r2SCAN+rVV10 predicts that wurtzite AlN with Mg on 25% of the cation sites and Zr on 25% of the cation sites, with the dopants confined to every second basal plane (stress-free, Al24Mg12Zr12N48 cell, single domain) (remark: this method missed its lab check) has a piezoelectric strain coefficient d33 of 19.1 pm/V, a piezoelectric strain coefficient d31 of -7.1 pm/V, a piezoelectric strain coefficient d15 of -5.7 pm/V and a d33,f (clamped film, along c) of 10.61 pm/V. LAK ΔSCF on r2SCAN geometries predicts that an O atom (neighbours Ga at 1.86 Å (which has 4 O), Ga at 1.92 Å (3 O), In at 2.11 Å (6 O); 3.03 Å from the defect) at an O vacancy with one H 2.7 Å away (charge -1; as H on metal; the missing O was bonded to 1 In, 1 Ga and 1 Zn; the metals nearest to the vacant site are Ga at 1.6 Å, Zn at 1.7 Å, In at 2.3 Å, Zn at 3.2 Å and Zn at 3.7 Å) in amorphous phase of In-Ga-Zn-O with 5:1:6 cation stoichiometry (remark: not checked against measurements; a learned potential made the glass; it may ionize in a larger cell; metals trap two of the electrons, and in HSE06 such forms are almost never as stable as charge +1; without the cell's charged background, about 0.2 eV higher per unit of positive charge) has an oxygen 1s core-level binding energy minus its mean value in the film without defects of 0.24 eV. HSE06 ΔSCF on r2SCAN+rVV10 geometries predicts that a surface O atom (bonded to H and Si, and to Ga of the adsorbate; 3.3 Å below the adsorbate-free surface's top heavy atom) beside intact adsorbed GaCl3 on low-cristobalite SiO2 (101) facet carrying trimethylsilyloxy groups at 2.4/nm² and OH at 2.4/nm² (areal coverage of 0.61 per square nanometer) (remark: its lab check passed, but had no case like this; one of several forms of this termination) has an O 1s BE (vs. E_vac of the adsorbate-free surface, one-point calibration to experiment) of 539.24 eV and an O 1s BE shift from the substrate signal of 2.01 eV. GGA-PBEsol predicts that layered hexagonal (held flat) AlN with Mg on 25% of the cation sites and Hf on 25% of the cation sites, with the dopants filling whole columns along c (no external stress, supercell composition Al24Mg12Hf12N48) (remark: not checked against measurements) has a unit-cell dimension a of 3.460 Å and a unit-cell parameter c of 4.394 Å. r2SCAN+rVV10 gives non-polar orthorhombic (Pbcn) HfO2 with N on 3.12% of the anion sites and compensating vacancies on 1.56% of the O sites (coherent with the polar phase's (111) plane at +2% biaxial strain, in its own energetically preferred orientation, Hf32O61N2 simulation cell) a volume per cation of 35.70 Å³ and an average biaxial film stress σf (compressive negative) of 2.7 GPa. r²SCAN gives cubic CoAl [#221] (shear plane (110), shear direction [1-11], remaining stresses zero) (remark: run without spin, though a magnetic state lies lower at the highest stress) a minimum phonon frequency over q-points commensurate with a small supercell at a shear strain of 21% (excluding acoustic modes at Γ, imaginary given as negative) of 2.83 THz. r2SCAN+rVV10 gives one Pd atom on a free-standing octahedral (1T) ZrS2 monolayer missing one S atom from the upper face and a nearest S atom from the lower face (at the preferred binding site) (remark: the spin state depends on the k-mesh) a Hirshfeld spin moment of Pd of 0.01 μB and a total spin moment M_tot of 2 μB. r2SCAN-D4/SMD//B3LYP-D4 gives hydrolysis of SiF3–NHCH3 (a cluster mimicking SiCN) at the Si–N bond promoted by H3PO4(aq) (3 extra explicit H2O, [etchant] = 1 M, associative pathway) (remark: this method missed its lab check) a reactant-complex free energy at 25 °C, referenced to the free reactants of 22.8 kJ/mol, a Gibbs free energy of the first intermediate (adduct) relative to the separated reactants at 25 °C of -2.4 kJ/mol, a ΔG(separated reactants → TS2) at 25 °C with 2 H transfers in TS2 of 5.1 kJ/mol, a ΔG(IM2) relative to isolated reactants (adduct, T = 25 °C) of -55.7 kJ/mol, a G_rel of the 3rd TS (Si-O bond-forming step, T = 25 °C, zero at separated reactants) of -31.6 kJ/mol and a relative free energy ΔG of the adduct INT3 at 25 °C with the separated reactants as reference of -68.0 kJ/mol. HSE06 on r2SCAN geometries gives an O atom (bonded to 1 In and 2 Ga at 1.83 to 2.20 Å) in amorphous phase of In-Ga-Zn-O with 2:1:3 cation stoichiometry (quenched, defect-free, sample ID 3) (remark: such values missed their lab check; a learned potential made the glass) a ¹⁷O C_Q of 3.82 MHz. rev-vdW-DF2 predicts that the band of the bend of OH bonded to two Zn (the lower in wavenumber of 2 such; one mode per cell) at the reacting site before the step O-AlCl2* + H2O → O-AlCl(OH)* + HCl (earlier: AlCl3 monomer binds at O-H and loses Cl as HCl) on amorphous InGaZnO4 surface with 6.9 OH groups per nm² (cell covering 1.2 square nanometres) (remark: such values missed their lab check in r2SCAN+rVV10; one small patch, and a learned potential made the glass) has a harmonic vibrational wavenumber ν̃ of 731 1/cm. binary-encounter-Bethe (BEB) theory on G0W0 levels//ωB97X-D3(BJ) predicts that gaseous WCl5(OH2) (name: aquapentachlorotungsten) (remark: not checked against measurements) has a total ionization cross section at an incident electron energy of 10 eV of 0.117 Å², a total ionization cross section at an incident electron energy of 12 eV of 0.742 Å², a total ionization cross section at an incident electron energy of 15 eV of 3.98 Å², a total ionization cross section at an incident electron energy of 20 eV of 10.1 Å², a total ionization cross section at an incident electron energy of 30 eV of 18.0 Å² and a total ionization cross section at an incident electron energy of 50 eV of 24.0 Å². optB88-vdW//rev-vdW-DF2 gives Al(C2H5)F* → Al(C2H5)* + F* on the Al-terminated NiAl(100) surface (remark: the same calculation in rev-vdW-DF2 missed its lab check) a barrier height from the adsorbed reactant to the transition state of 0.35 eV. r2SCAN on r2SCAN+rVV10 geometries predicts that a T-phase (P42/nmc) ZrO2 (101) film with 6 layers of metal ions and vacuum on both sides (indexed with a = 3.6 Å, b = 3.6 Å, c = 5.2 Å, clean slab, 2 Zr replaced by Sc in the middle layers, with 1 O vacancy, per 45 Å² cell) (remark: not checked against measurements; the doped film is only metastable; includes a rearrangement of a face) has a solution energy of Sc taking up bixbyite Sc2O3 and giving off monoclinic ZrO2 of 0.466 eV per Sc and a magnitude of the doping-induced change in the vacuum-level step of 0.36 eV. HSE06//r2SCAN+rVV10 gives Ge(100)-(2×1) with singly H-capped dimer atoms and 1.6 O/nm² adsorbed (simulation cell with a 1.28 nm² cross-section parallel to the surface) (remark: a rebuilt layer, which a real surface needn't reach; r2SCAN+rVV10 missed its lab check on level shifts) a valence band maximum of the slab's upper half relative to vacuum of -5.14 eV and a conduction band edge of the slab's upper half on the absolute (vacuum) scale of -3.27 eV. r²SCAN predicts that an O vacancy plus H close to the interface between orthorhombic-phase Hf0.5Zr0.5O2(100) and amorphous SiO2 (1.9 angstroms inside the SiO2 (amorphous) from interface 1) (remark: one site in one model; one charge is only metastable; the passivant doesn't stay bonded at the defect; the same calculation in HSE06 missed its lab check) has a trap level Et(+1/0) referenced to EV of orthorhombic Hf0.5Zr0.5O2 of 4.82 eV. optB86b-vdW on r2SCAN geometries predicts that Ti dissolved in orthorhombic Ni2Si [#62] (rich limits from the elemental reference phases or the onset of spontaneous vacancy formation, neglecting secondary compound phases) (remark: not checked against measurements; this route is in doubt) has an equilibrium activation energy for diffusion by the interstitial mechanism, relative to its most stable site (Ni-rich limit) of 5.16 eV and an equilibrium activation energy for diffusion by the interstitial mechanism, relative to its most stable site (Si-rich limit) of 4.60 eV. r²SCAN gives cubic InAs [#216] ([100] tensile test at a constant confining pressure of 4 GPa, other stresses relaxed, stress and strain measured from the hydrostatically compressed state) a σ_true (tension, ε = 1%) of 0.52 GPa, a σ_true (tension, ε = 2.5%) of 1.33 GPa, a σ_true (tension, ε = 5%) of 2.82 GPa, a σ_true (tension, ε = 7.5%) of 4.47 GPa, a σ_true (tension, ε = 10%) of 6.22 GPa and a σ_true (tension, ε = 12.5%) of 8.06 GPa. r²SCAN gives Pd at the In position in cubic ordered In0.25Al0.75As [#215] (chemically ordered alloy) (remark: the spin is unsure) a number of unpaired electrons (q = +2) of 1, a number of unpaired electrons (q = -2) of 1, a number of unpaired electrons (q = -3) of 0.0, an on-site magnetic moment of Pd in the +2 charge state, integrated over the PAW sphere of 0.22 μB and an on-site magnetic moment of Pd in the -2 charge state, integrated over the PAW sphere of 0.39 μB. HSE06 predicts that oxygen interstitial near the heterointerface of an amorphous SiO2 film on amorphous InGaZnO4 (1.2 Å into the amorphous InGaZnO4 from interface 1, bonded to 1 In + 1 O at charge +2, bonded to 2 Ga + 1 In at charge -2, Fermi level at the VBM of amorphous InGaZnO4, against O2 molecules) (remark: one site in one model; not converged with the cell's size; not checked against measurements) has a ΔHf (q = -2) of 5.23 eV. r2SCAN ΔSCF on r2SCAN+rVV10 geometries gives a surface Hf atom (bonded to 5 O, and to 2 O of the adsorbate; 1.3 Å below the adsorbate-free surface's top heavy atom) beside reacted CO2 (turned into CH2NO2 (with NH2 from the slab, on Hf)) on amino-functionalized (001) facet of monoclinic-phase HfO2, carrying 3.8 NH2 bridges and 3.8 OH bridges per nm² (areal coverage of 0.95 per square nanometer) (remark: its lab check passed, but had no case like this; the surface is metastable, as it has a lower form; other products may be lower; less sure for a transition metal in a compound) a Hf 4f7/2 BE shift from the substrate signal of -0.01 eV, an initial-state contribution to the substrate-referenced hafnium 4f7/2 binding-energy shift of -0.18 eV and a core-hole screening contribution to the Hf 4f7/2 BE shift relative to the substrate signal of 0.17 eV. r2SCAN ΔSCF predicts that a Ga atom (with a share of the trapped electrons; neighbours O at 1.98, 1.98 and 2.12 Å; nearest metal Ga at 3.11 Å; 2.49 Å from the defect) at interstitial H (charge -1; as a hydroxyl; nearest metals Zn at 2.5 Å, Ga at 2.5 Å, Zn at 2.6 Å, Ga at 2.7 Å and Zn at 2.8 Å) in a-GaZnO (Ga:Zn = 1:2) (remark: not checked against measurements; a learned potential made the glass; it may ionize in a larger cell; metals trap two of the electrons, and in HSE06 such forms are almost never as stable as charge +1; without the cell's charged background, about 0.2 eV higher per unit of positive charge) has a gallium 2p core-level binding energy minus its mean value in the film without defects of -1.11 eV. r²SCAN predicts that an In atom (bonded to 5 O and 1 H; to 6 O without the defect; 1.97 Å from the defect) at an O vacancy holding one H (charge +1; as H on metal; the missing O was bonded to 3 In and 1 Ga; nearest metals Ga at 1.9 Å, In at 2.2 Å, In at 2.3 Å, In at 2.7 Å and Zn at 3.0 Å) in amorphous phase of In-Ga-Zn-O with 3:1:2 cation stoichiometry (remark: such values missed their lab check, which had only other elements; a learned potential made the glass) has a C_Q (e²qQ/h) of ¹¹⁵In of 218 MHz and an EFG asymmetry parameter η of 0.28. HSE06 gives Bi at the La position in hexagonal La2O3 [#164] (charge +1, spin 1/2, about C3v symmetry, nucleus: La with 7 O at 2.37 to 2.77 Å, 4.67 Å from the atom with the most spin, mean of 3 alike) (remark: this charge is never the stable one; the isotropic part lacks core polarization) an isotropic part of the ¹³⁹La hyperfine tensor of 11.0 MHz and a ¹³⁹La dipolar hyperfine term A_dip (A∥ = A_iso + 2A_dip) of 0.46 MHz. HSE06 predicts that Ni on Zr's site in monoclinic ZrO2 [P21/c] (net spin 2 μB at charge -2 and 1 μB at charge -3) (remark: the carrier changes its orbital on the way; one vibration describes it poorly; from an extrapolated curve; such barriers missed their lab check, and real ones can be far lower) has a Marcus barrier height for electron trapping at the defect with charge -2 of 0.30 eV.